Relaxed structures from a DFT study of SiMe3Cl adsorbed on fluorinated monoclinic ZrO2(001), with 7.5 bridging F per nm²

They can include metastable forms and reference structures, such as a clean host or a free molecule. Learned potentials proposed many of the starting structures, and made any amorphous part.

A slab (C3ClF16H9O56SiZr32), relaxed in r2SCAN+rVV10 with the first 28 atoms held:
118
Lattice="10.2553 0 0 0 10.4642 0 0 0 31" pbc="T T F"
F 4.083 1.177 5
F 9.21 1.177 5.001
F 4.082 6.41 5.001
F 9.21 6.41 5
O 4.286 3.775 5.25
O 9.414 3.775 5.249
O 4.287 9.007 5.25
O 9.413 9.007 5.25
F 1.43 0.992 5.605
F 6.557 0.99 5.606
F 1.429 6.222 5.605
F 6.558 6.223 5.606
Zr 3.063 4.962 6.159
Zr 8.192 4.962 6.159
Zr 3.063 10.194 6.159
Zr 8.191 10.194 6.16
Zr 0.015 2.413 6.381
Zr 5.142 2.413 6.381
Zr 0.015 7.645 6.381
Zr 5.143 7.645 6.382
O 1.687 3.578 6.772
O 6.816 3.578 6.772
O 1.687 8.81 6.772
O 6.815 8.811 6.773
O 3.662 1.249 7.48
O 8.789 1.249 7.48
O 3.662 6.481 7.479
O 8.79 6.48 7.48
O 4.071 3.918 7.795
O 9.2 3.919 7.795
O 4.069 9.152 7.8
O 9.202 9.151 7.796
O 0.894 1.598 8.277
O 6.017 1.602 8.281
O 0.892 6.832 8.277
O 6.02 6.831 8.279
Zr 2.494 2.8 8.704
Zr 7.621 2.8 8.701
Zr 2.489 8.035 8.707
Zr 7.622 8.033 8.703
Zr 4.765 0.229 9.135
Zr 9.901 0.226 9.136
Zr 4.765 5.46 9.132
Zr 9.892 5.461 9.132
O 1.285 4.243 9.494
O 6.41 4.238 9.497
O 1.292 9.475 9.506
O 6.42 9.484 9.485
O 3.197 1.333 10.09
O 8.328 1.333 10.088
O 3.197 6.568 10.088
O 8.325 6.566 10.087
O 3.652 3.881 10.389
O 8.776 3.886 10.387
O 3.656 9.119 10.403
O 8.787 9.115 10.387
O 0.438 0.972 10.989
O 5.559 0.964 10.996
O 0.44 6.211 10.98
O 5.556 6.196 10.985
Zr 2.089 4.99 11.339
Zr 7.21 4.984 11.343
Zr 7.217 10.215 11.339
Zr 2.102 10.231 11.364
Zr 4.353 2.419 11.781
Zr 9.472 2.417 11.769
Zr 4.355 7.653 11.775
Zr 9.492 7.657 11.77
O 5.999 8.796 12.149
O 0.828 3.617 12.178
O 5.967 3.605 12.196
O 0.855 8.837 12.194
O 2.775 1.317 12.701
O 7.879 1.294 12.692
O 2.767 6.541 12.696
O 7.91 6.526 12.688
O 3.194 3.982 12.98
O 8.325 3.966 12.991
O 3.213 9.226 13.024
O 8.339 9.2 12.985
O 5.122 1.686 13.744
O 10.246 1.673 13.693
O 0.026 6.894 13.719
O 5.156 6.87 13.706
Zr 1.684 2.805 14.069
Zr 6.833 2.795 14.097
Zr 1.718 8.03 14.085
Zr 6.847 8.011 14.063
Zr 8.906 0.265 14.321
Zr 3.782 5.489 14.323
Zr 8.912 5.495 14.322
Zr 3.768 0.3 14.41
F 5.446 9.439 14.726
F 0.312 9.483 14.848
F 0.31 4.259 14.857
F 5.441 4.256 14.857
O 2.397 1.409 15.229
O 7.699 6.679 15.249
O 7.706 1.457 15.25
O 2.566 6.675 15.255
F 2.793 4.009 15.464
F 7.905 4.04 15.477
F 2.777 9.245 15.513
F 7.89 9.268 15.47
H 4.482 7.897 16.66
Cl 4.899 0.864 16.971
H 6.17 8.183 17.184
C 5.128 8.131 17.507
H 2.183 9.603 17.854
H 5.044 7.314 18.231
Si 4.591 9.706 18.322
C 2.79 9.735 18.75
H 2.513 0.216 19.22
H 2.558 8.925 19.447
H 6.729 10.196 19.451
C 5.683 10.145 19.758
H 5.406 0.644 20.19
H 5.595 9.386 20.54

A slab (C3ClF16H9O56SiZr32), relaxed in r2SCAN+rVV10 with the first 28 atoms held:
118
Lattice="10.2553 0 0 0 10.4642 0 0 0 31" pbc="T T F"
F 4.083 1.177 5
F 9.21 1.177 5.001
F 4.082 6.41 5.001
F 9.21 6.41 5
O 4.286 3.775 5.25
O 9.414 3.775 5.249
O 4.287 9.007 5.25
O 9.413 9.007 5.25
F 1.43 0.992 5.605
F 6.557 0.99 5.606
F 1.429 6.222 5.605
F 6.558 6.223 5.606
Zr 3.063 4.962 6.159
Zr 8.192 4.962 6.159
Zr 3.063 10.194 6.159
Zr 8.191 10.194 6.16
Zr 0.015 2.413 6.381
Zr 5.142 2.413 6.381
Zr 0.015 7.645 6.381
Zr 5.143 7.645 6.382
O 1.687 3.578 6.772
O 6.816 3.578 6.772
O 1.687 8.81 6.772
O 6.815 8.811 6.773
O 3.662 1.249 7.48
O 8.789 1.249 7.48
O 3.662 6.481 7.479
O 8.79 6.48 7.48
O 4.071 3.918 7.795
O 9.199 3.919 7.796
O 4.069 9.152 7.8
O 9.202 9.151 7.796
O 0.894 1.597 8.278
O 6.018 1.6 8.279
O 0.892 6.832 8.277
O 6.021 6.83 8.277
Zr 2.494 2.801 8.705
Zr 7.62 2.8 8.701
Zr 2.489 8.035 8.707
Zr 7.622 8.033 8.703
Zr 4.765 0.23 9.135
Zr 9.901 0.226 9.136
Zr 4.765 5.461 9.132
Zr 9.891 5.462 9.132
O 1.285 4.243 9.494
O 6.409 4.237 9.498
O 1.291 9.475 9.508
O 6.418 9.481 9.487
O 3.196 1.333 10.093
O 8.328 1.334 10.087
O 3.197 6.568 10.087
O 8.325 6.567 10.086
O 3.652 3.881 10.387
O 8.775 3.886 10.388
O 3.655 9.12 10.403
O 8.787 9.115 10.387
O 0.437 0.972 10.991
O 5.561 0.968 10.99
O 0.44 6.212 10.98
O 5.557 6.2 10.983
Zr 2.09 4.992 11.337
Zr 7.209 4.985 11.344
Zr 7.216 10.216 11.338
Zr 2.101 10.231 11.367
Zr 4.353 2.416 11.781
Zr 9.469 2.417 11.767
Zr 4.356 7.657 11.775
Zr 9.493 7.657 11.772
O 0.826 3.618 12.176
O 5.963 3.608 12.199
O 0.856 8.838 12.196
O 5.994 8.806 12.157
O 2.771 1.318 12.708
O 7.879 1.295 12.69
O 2.768 6.545 12.693
O 7.91 6.527 12.687
O 3.192 3.983 12.977
O 8.321 3.965 12.992
O 3.215 9.23 13.025
O 8.338 9.2 12.982
O 5.126 1.674 13.731
O 10.247 1.673 13.694
O 0.023 6.898 13.723
O 5.156 6.87 13.704
Zr 1.683 2.803 14.057
Zr 6.827 2.795 14.099
Zr 1.719 8.033 14.09
Zr 6.846 8.014 14.068
Zr 8.904 0.263 14.318
Zr 3.78 5.496 14.318
Zr 8.909 5.495 14.322
Zr 3.771 0.296 14.42
F 5.442 9.428 14.753
F 0.316 9.494 14.847
F 0.307 4.253 14.854
F 5.431 4.251 14.859
O 2.406 1.42 15.243
O 7.698 1.452 15.248
O 7.689 6.673 15.247
O 2.558 6.668 15.251
F 2.783 4.009 15.456
F 7.902 4.038 15.478
F 2.776 9.243 15.51
F 7.898 9.266 15.464
Cl 4.976 0.853 16.938
H 1.615 0.244 17.332
H 2.592 3.201 17.591
H 2.443 9.424 18.214
C 2.133 0.004 18.26
Si 3.569 1.139 18.52
C 3.105 2.929 18.513
H 3.987 3.566 18.61
H 1.436 0.12 19.096
H 2.441 3.14 19.356
C 4.568 0.684 20.02
H 4.903 10.111 19.973
H 5.447 1.322 20.117
H 3.962 0.803 20.923

A slab (C3ClF16H9O56SiZr32), relaxed in r2SCAN+rVV10 with the first 28 atoms held:
118
Lattice="10.2553 0 0 0 10.4642 0 0 0 31" pbc="T T F"
F 4.083 1.177 5
F 9.21 1.177 5.001
F 4.082 6.41 5.001
F 9.21 6.41 5
O 4.286 3.775 5.25
O 9.414 3.775 5.249
O 4.287 9.007 5.25
O 9.413 9.007 5.25
F 1.43 0.992 5.605
F 6.557 0.99 5.606
F 1.429 6.222 5.605
F 6.558 6.223 5.606
Zr 3.063 4.962 6.159
Zr 8.192 4.962 6.159
Zr 3.063 10.194 6.159
Zr 8.191 10.194 6.16
Zr 0.015 2.413 6.381
Zr 5.142 2.413 6.381
Zr 0.015 7.645 6.381
Zr 5.143 7.645 6.382
O 1.687 3.578 6.772
O 6.816 3.578 6.772
O 1.687 8.81 6.772
O 6.815 8.811 6.773
O 3.662 1.249 7.48
O 8.789 1.249 7.48
O 3.662 6.481 7.479
O 8.79 6.48 7.48
O 4.071 3.919 7.795
O 9.2 3.919 7.795
O 4.069 9.152 7.8
O 9.202 9.151 7.796
O 0.894 1.598 8.277
O 6.017 1.602 8.281
O 0.892 6.832 8.277
O 6.02 6.831 8.278
Zr 2.494 2.801 8.704
Zr 7.621 2.8 8.701
Zr 2.489 8.035 8.707
Zr 7.622 8.033 8.703
Zr 4.765 0.23 9.135
Zr 9.901 0.227 9.136
Zr 4.765 5.46 9.132
Zr 9.891 5.462 9.132
O 1.285 4.243 9.494
O 6.41 4.238 9.497
O 1.291 9.475 9.506
O 6.42 9.484 9.485
O 3.197 1.334 10.09
O 8.328 1.334 10.088
O 3.197 6.568 10.088
O 8.325 6.567 10.087
O 3.652 3.881 10.389
O 8.776 3.886 10.387
O 3.656 9.119 10.403
O 8.787 9.115 10.388
O 0.438 0.972 10.989
O 5.559 0.965 10.995
O 0.439 6.212 10.98
O 5.556 6.197 10.984
Zr 2.089 4.991 11.339
Zr 7.21 4.985 11.343
Zr 7.216 10.216 11.339
Zr 2.101 10.232 11.364
Zr 4.353 2.419 11.78
Zr 9.472 2.417 11.768
Zr 4.355 7.654 11.775
Zr 9.492 7.657 11.771
O 0.827 3.617 12.177
O 5.967 3.606 12.197
O 0.854 8.838 12.194
O 5.997 8.799 12.151
O 2.775 1.318 12.7
O 7.879 1.295 12.692
O 2.766 6.542 12.696
O 7.91 6.527 12.688
O 3.194 3.983 12.98
O 8.325 3.967 12.991
O 3.213 9.227 13.024
O 8.338 9.2 12.985
O 5.123 1.685 13.742
O 10.246 1.674 13.693
O 0.026 6.895 13.72
O 5.156 6.869 13.706
Zr 1.683 2.807 14.069
Zr 6.833 2.797 14.097
Zr 1.717 8.031 14.085
Zr 6.845 8.013 14.063
Zr 8.906 0.266 14.321
Zr 3.781 5.49 14.324
Zr 8.911 5.496 14.322
Zr 3.767 0.301 14.41
F 5.441 9.435 14.732
F 0.31 9.483 14.849
F 0.309 4.26 14.856
F 5.439 4.256 14.857
O 2.395 1.409 15.227
O 7.707 1.459 15.25
O 7.697 6.681 15.25
O 2.566 6.677 15.255
F 2.792 4.01 15.464
F 7.904 4.042 15.477
F 2.774 9.247 15.513
F 7.887 9.271 15.47
H 4.452 7.918 16.693
Cl 4.904 0.886 16.961
H 6.136 8.211 17.222
C 5.092 8.163 17.542
H 2.153 9.677 17.823
H 5.004 7.357 18.277
Si 4.555 9.752 18.33
C 2.747 9.809 18.727
H 2.477 0.299 19.183
H 2.492 9.009 19.428
H 6.678 10.234 19.49
C 5.626 10.2 19.778
H 5.353 0.709 20.19
H 5.515 9.454 20.57

A slab (C3ClF16H9O56SiZr32), relaxed in r2SCAN+rVV10 with the first 28 atoms held:
118
Lattice="10.2553 0 0 0 10.4642 0 0 0 31" pbc="T T F"
F 4.083 1.177 5
F 9.21 1.177 5.001
F 4.082 6.41 5.001
F 9.21 6.41 5
O 4.286 3.775 5.25
O 9.414 3.775 5.249
O 4.287 9.007 5.25
O 9.413 9.007 5.25
F 1.43 0.992 5.605
F 6.557 0.99 5.606
F 1.429 6.222 5.605
F 6.558 6.223 5.606
Zr 3.063 4.962 6.159
Zr 8.192 4.962 6.159
Zr 3.063 10.194 6.159
Zr 8.191 10.194 6.16
Zr 0.015 2.413 6.381
Zr 5.142 2.413 6.381
Zr 0.015 7.645 6.381
Zr 5.143 7.645 6.382
O 1.687 3.578 6.772
O 6.816 3.578 6.772
O 1.687 8.81 6.772
O 6.815 8.811 6.773
O 3.662 1.249 7.48
O 8.789 1.249 7.48
O 3.662 6.481 7.479
O 8.79 6.48 7.48
O 4.071 3.919 7.796
O 9.2 3.919 7.795
O 4.07 9.152 7.798
O 9.201 9.151 7.796
O 0.893 1.598 8.277
O 6.018 1.601 8.28
O 0.893 6.831 8.277
O 6.02 6.831 8.278
Zr 2.493 2.801 8.705
Zr 7.621 2.8 8.702
Zr 2.491 8.034 8.706
Zr 7.622 8.033 8.703
Zr 4.766 0.229 9.135
Zr 9.897 0.228 9.136
Zr 4.766 5.46 9.133
Zr 9.893 5.461 9.133
O 1.286 4.242 9.497
O 6.412 4.239 9.497
O 1.289 9.475 9.502
O 6.419 9.482 9.489
O 3.197 1.334 10.09
O 8.327 1.334 10.088
O 3.197 6.567 10.088
O 8.326 6.566 10.086
O 3.653 3.882 10.391
O 8.779 3.885 10.388
O 3.655 9.117 10.397
O 8.785 9.116 10.389
O 0.437 0.973 10.989
O 5.559 0.967 10.994
O 0.439 6.209 10.982
O 5.559 6.199 10.984
Zr 2.09 4.991 11.344
Zr 7.214 4.987 11.343
Zr 7.217 10.218 11.341
Zr 2.097 10.227 11.355
Zr 4.353 2.421 11.78
Zr 9.477 2.42 11.772
Zr 4.355 7.652 11.774
Zr 9.49 7.656 11.772
O 0.834 3.614 12.184
O 5.969 3.604 12.193
O 0.85 8.839 12.191
O 5.99 8.809 12.159
O 2.773 1.31 12.699
O 7.887 1.299 12.693
O 2.769 6.54 12.695
O 7.906 6.53 12.688
O 3.198 3.981 12.987
O 8.327 3.97 12.989
O 3.21 9.22 13.008
O 8.335 9.204 12.989
O 5.13 1.678 13.738
O 10.252 1.674 13.71
O 0.022 6.897 13.716
O 5.153 6.878 13.707
Zr 1.692 2.809 14.081
Zr 6.832 2.804 14.092
Zr 1.711 8.035 14.089
Zr 6.84 8.014 14.069
Zr 8.902 0.269 14.325
Zr 3.779 5.499 14.333
Zr 8.913 5.497 14.325
Zr 3.767 0.289 14.373
F 5.441 4.258 14.85
F 5.433 9.449 14.755
F 0.301 9.486 14.841
F 0.312 4.261 14.852
O 2.461 1.433 15.238
O 7.698 6.682 15.246
O 7.677 1.447 15.251
O 2.554 6.681 15.25
F 2.786 4.024 15.47
F 7.906 4.036 15.472
F 2.767 9.261 15.492
F 7.878 9.275 15.474
H 5.641 0.648 16.375
H 3.914 0.451 16.96
H 6.121 7.778 16.977
H 4.343 7.964 17.053
C 4.961 0.62 17.232
C 5.273 8.023 17.623
H 4.999 1.596 17.718
H 7.924 9.925 18.08
H 5.241 7.265 18.408
Si 5.509 9.709 18.381
C 7.255 9.974 18.942
H 7.378 0.484 19.419
H 7.561 9.207 19.655
Cl 4.253 9.827 20.03

A slab (C3ClF16H9O56SiZr32), relaxed in r2SCAN+rVV10 with the first 28 atoms held:
118
Lattice="10.2553 0 0 0 10.4642 0 0 0 31" pbc="T T F"
F 4.083 1.177 5
F 9.21 1.177 5.001
F 4.082 6.41 5.001
F 9.21 6.41 5
O 4.286 3.775 5.25
O 9.414 3.775 5.249
O 4.287 9.007 5.25
O 9.413 9.007 5.25
F 1.43 0.992 5.605
F 6.557 0.99 5.606
F 1.429 6.222 5.605
F 6.558 6.223 5.606
Zr 3.063 4.962 6.159
Zr 8.192 4.962 6.159
Zr 3.063 10.194 6.159
Zr 8.191 10.194 6.16
Zr 0.015 2.413 6.381
Zr 5.142 2.413 6.381
Zr 0.015 7.645 6.381
Zr 5.143 7.645 6.382
O 1.687 3.578 6.772
O 6.816 3.578 6.772
O 1.687 8.81 6.772
O 6.815 8.811 6.773
O 3.662 1.249 7.48
O 8.789 1.249 7.48
O 3.662 6.481 7.479
O 8.79 6.48 7.48
O 4.067 3.92 7.801
O 9.206 3.918 7.795
O 4.071 9.149 7.789
O 9.2 9.15 7.792
O 0.892 1.598 8.275
O 6.021 1.602 8.275
O 0.899 6.826 8.278
O 6.014 6.835 8.28
Zr 2.485 2.807 8.709
Zr 7.623 2.802 8.7
Zr 2.496 8.034 8.704
Zr 7.621 8.03 8.695
Zr 4.766 0.228 9.126
Zr 9.884 0.23 9.129
Zr 4.765 5.459 9.14
Zr 9.913 5.454 9.14
O 1.299 4.244 9.524
O 6.421 4.255 9.475
O 1.273 9.464 9.495
O 6.411 9.474 9.485
O 3.191 1.336 10.082
O 8.322 1.333 10.085
O 3.186 6.565 10.129
O 8.336 6.564 10.08
O 3.659 3.893 10.405
O 8.791 3.881 10.385
O 3.647 9.112 10.364
O 8.768 9.117 10.38
O 0.44 0.98 10.967
O 5.548 0.961 10.977
O 0.443 6.205 11.003
O 5.56 6.191 10.983
Zr 7.221 4.979 11.336
Zr 2.099 10.239 11.31
Zr 7.197 10.214 11.336
Zr 2.113 4.997 11.401
Zr 4.362 2.438 11.776
Zr 9.495 2.42 11.769
Zr 4.338 7.631 11.782
Zr 9.442 7.638 11.751
O 6.027 3.542 12.134
O 0.876 3.586 12.185
O 5.942 8.831 12.173
O 0.804 8.87 12.195
O 2.775 1.315 12.679
O 7.915 1.287 12.679
O 7.88 6.519 12.666
O 2.723 6.566 12.824
O 3.179 9.222 12.928
O 3.248 4.007 13.031
O 8.356 3.967 12.984
O 8.299 9.187 12.979
O 0.029 1.647 13.707
O 5.164 1.621 13.694
O 5.097 6.889 13.658
O 10.225 6.916 13.676
Zr 1.647 8.052 13.971
Zr 1.741 2.783 14.066
Zr 6.869 2.754 14.055
Zr 6.796 8.014 14.089
Zr 3.789 0.25 14.296
Zr 8.914 0.241 14.31
Zr 8.901 5.49 14.337
Zr 3.848 5.538 14.563
F 5.446 4.157 14.685
F 0.34 4.235 14.807
F 5.44 9.483 14.844
F 0.325 9.482 14.858
O 2.548 1.382 15.233
O 7.692 1.403 15.238
O 7.609 6.632 15.185
O 2.193 6.571 15.426
F 2.82 9.13 15.366
F 2.798 3.961 15.492
F 7.914 3.997 15.458
F 7.938 9.219 15.462
H 9.625 7.391 16.307
H 9.613 5.633 16.735
Cl 4.907 6.244 16.652
C 10.043 6.62 16.957
Si 1.654 6.547 17.057
H 1.493 4.133 17.589
H 1.727 8.966 17.6
H 3.292 8.209 17.918
C 2.021 4.992 18.004
H 9.642 6.845 17.951
C 2.214 8.064 17.972
H 3.076 4.746 18.083
H 1.633 5.162 19.014
H 1.936 7.94 19.023
